Crystal; Space group; Method; DOS at E_F with SOC [per eV per atom]; SOC-corrected cohesive energy [eV per atom]
ScMg₃Pt₄; No. 51; DFT-r2SCAN; 0.33; 4.70